Calculated properties

Calculations on Co8(IO3)(SO4)7F (Pm) with r2SCAN+U yield a largest atomic moment of 2.61 μB, a magnetisation of 0.00 T and a lead of parallel spins over the best other order of -5.5 meV per magnetic atom.
With r2SCAN, we obtain for La1 Ni1 O3 (Pbcm, #57) a largest atomic moment of 0.75 μB, a magnetisation of 0.00 T and a lead of parallel spins over the best other order of -2 meV per magnetic atom.
With r2SCAN+U, we obtain for MnSbO4 (Cmmm) a magnetic moment of 0.0 μB/atom.
With r2SCAN, we obtain for In2 Mn2 O7 (Fd-3m, #227) a volume of 10 Å³/atom.